DFT results

When Ga4NAs3 (Cm) is calculated with r²SCAN+D4, the electronic density of states near the Fermi level (within about 0.4 eV) is 0.049 states/eV per atom.

When Al7Cu (C2/m, #12) is calculated with DFT (r2SCAN), the electronic density of states near the Fermi level (within about 0.2 eV) is 0.352 states/eV per atom.

When LaK2RbCl6 (R3, #146) (+1.5% uniaxial deformation along [0001]) is calculated with DFT (r2SCAN), the lowest zone-center optical phonon frequency (negative if imaginary) is 51.77 cm-1, the ⟨ε_∞⟩ is 2.314, the n_∞ (orientational average) is 1.521 and the linear birefringence (e-ray index minus o-ray index) is -0.004.

We ran DFT (r2SCAN) on SnTa2 (P6_3/mmc, #194) (in the Ta2Al lattice) and found that its electronic density of states near the Fermi level (within about 0.2 eV) is 0.697 states/eV per atom.